DFT results

| Compound | Case | Method | r(Ag–I) [angstrom] | Length of the Ag–O(aqua) bond [angstrom] |
|---|---|---|---|---|
| [AgI(H2O)](aq) | singlet state, linear geometry | B3LYP-D4/C-PCM with no outer waters | 2.643 | 2.226 |